DFT results

A (10-10)-oriented surface of Sc2Zn3Al (#194) (13.6 Å slab) was studied in rev-vdW-DF2, where its DOS near EF (about ±0.2 eV) equals 0.955 states/eV per atom.
Within HSE, a (010) film of AuAg4Sn (about 9 Å thick (on the ordered crystal's own axes), with Sb for the outermost Sn) (remark: doubtful) is found to have a DOS near EF (about ±0.2 eV) of 0.343 states/eV per atom.
Within GGA-PBEsol, a (100)-oriented surface of ZrTiAs (#139) (3.7 Å slab) is found to have a DOS near EF (about ±0.2 eV) of 1.435 states/eV per atom.
A sheet of Hf2Ti2Se5Te3 (Pm) (1 layer) was studied in optPBE-vdW, where its DOS near EF (about ±0.2 eV) equals 0.342 states/eV per atom.
The (101) surface of Fe5Co4Pd (P4/m) (10.4 Å film) was studied in HSE, where its DOS near EF (about ±0.2 eV) equals 0.144 states/eV per atom and its maximum local spin moment equals 3.467 μB.
A (010)-oriented surface of TiV3 (#63) (8.6 Å slab) was studied in GGA-PBEsol, where its DOS near EF (about ±0.2 eV) equals 1.631 states/eV per atom.
Within r2SCAN+rVV10, ScTi2Zn6 (#191) is found to have a DOS near EF (about ±0.2 eV) of 0.739 states/eV per atom.
A (100)-oriented surface of LaAuAl (#44) (6.9 Å slab) was studied in HSE12s, where its DOS near EF (about ±0.2 eV) equals 0.649 states/eV per atom.
Within r2SCAN+D3(BJ)-ATM, the (100) surface of YPd2Ga (Pnma) (7.3 Å film) (remark: doubtful) is found to have a DOS near EF (about ±0.2 eV) of 0.598 states/eV per atom.
Within GGA-PBEsol, the (100) surface of MoP2 (Cmc21) (6.2 Å film) is found to have a DOS near EF (about ±0.2 eV) of 0.768 states/eV per atom.
A (0001)-oriented slab of NbRu3 (with a thickness of about 9 Å) was studied in mTASK, where its DOS near EF (about ±0.2 eV) equals 0.823 states/eV per atom.
LaCo2SiP (#107) was studied in GGA-PBEsol, where its DOS near EF (about ±0.2 eV) equals 0.684 states/eV per atom, its spin polarization around the Fermi energy equals 28.15 %, its modulus of rigidity (Hill average) equals 76.90 GPa, its Young's modulus E in the Hill approximation equals 192.3 GPa, its elastic constant C11 equals 250.7 GPa and its elastic constant C12 equals 64.52 GPa.
A (100)-oriented surface of Sc5GeTe5 (#12) (6.0 Å slab) was studied in GGA-PBEsol, where its DOS near EF (about ±0.2 eV) equals 0.667 states/eV per atom.
Within LDA+SOC, a (100)-oriented surface of CaGa3Al (#107) (13.0 Å slab) is found to have a DOS near EF (about ±0.2 eV) of 0.339 states/eV per atom.
A (100)-oriented slab of SrPd2Si2 (with a thickness of about 8 Å) was studied in GGA-PBEsol, where its DOS near EF (about ±0.2 eV) equals 0.608 states/eV per atom.
Within HSE, a (100)-oriented surface of SrMgPd2Ga (#119) (8.4 Å slab) (remark: doubtful) is found to have a DOS near EF (about ±0.2 eV) of 0.438 states/eV per atom.
Within HSE, the (010) surface of La8AuZn2 (C2/m) (7.8 Å film) is found to have a DOS near EF (about ±0.2 eV) of 0.917 states/eV per atom.
Within HSE, a (100)-oriented surface of YCo2Ge2 (#129) (6.0 Å slab) is found to have a DOS near EF (about ±0.2 eV) of 0.312 states/eV per atom.
The (100) surface of CaZn3Al (I4mm) (8.3 Å film) was studied in HSEsol, where its DOS near EF (about ±0.2 eV) equals 0.397 states/eV per atom.
Within r²SCAN, a (0001)-oriented surface of Pd3AuSn2Sb6 (#148) (3.8 Å slab) is found to have a DOS near EF (about ±0.2 eV) of 0.382 states/eV per atom.
Within TASK, a (110)-oriented surface of TaNiAl2 (#123) (10.0 Å slab) is found to have a DOS near EF (about ±0.2 eV) of 0.401 states/eV per atom.
A (101)-oriented surface of TiRu5Si4 (#123) (8.6 Å slab) was studied in r2SCAN+D3(BJ)-ATM, where its DOS near EF (about ±0.2 eV) equals 0.438 states/eV per atom.
Within r²SCAN, a (110)-oriented slab of ZrAu2Ga (ca. 9 Å thick, outermost gold exchanged for silver) is found to have a DOS near EF (about ±0.2 eV) of 0.569 states/eV per atom.
Within r²SCAN, a (100)-oriented surface of ScPt2Si2 (#129) (11.6 Å slab) is found to have a DOS near EF (about ±0.2 eV) of 0.458 states/eV per atom.
Within r²SCAN, a (11-20)-oriented surface of ScAu2AgGa2 (#164) (4.4 Å slab) is found to have a DOS near EF (about ±0.2 eV) of 0.572 states/eV per atom.
ZnGaSnSb3 (#44) was studied in BEEF-vdW, where its DOS near EF (about ±0.2 eV) equals 0.043 states/eV per atom.
Within r²SCAN, a (11-20)-oriented surface of Ag3Al (#187) (7.2 Å slab) is found to have a DOS near EF (about ±0.2 eV) of 0.267 states/eV per atom.
A (100)-oriented surface of Zr2PdGe2 (#127) (13.2 Å slab) was studied in r2SCAN+D3(BJ)-ATM, where its DOS near EF (about ±0.2 eV) equals 0.575 states/eV per atom.
A (100)-oriented surface of Au4In (#87) (9.9 Å slab) was studied in GGA-PBEsol, where its DOS near EF (about ±0.2 eV) equals 0.286 states/eV per atom.
A (100)-oriented surface of Fe4CoPt3 (#139) (9.4 Å slab) was studied in HISS (remark: doubtful: the cells may be in different spin or electronic states, so their differences needn't come from the stated change), where its DOS near EF (about ±0.2 eV) equals 0.242 states/eV per atom, its spin polarization around the Fermi energy equals -12.53 % and its maximum local spin moment equals 3.600 μB.
The (100) surface of CaAu2GaAl (P4/nmm) (4.3 Å film) was studied in HSE (remark: doubtful), where its DOS near EF (about ±0.2 eV) equals 0.413 states/eV per atom.
A (100)-oriented surface of Au8Sb (#139) (8.9 Å slab) was studied in HSE (remark: doubtful), where its DOS near EF (about ±0.2 eV) equals 0.248 states/eV per atom.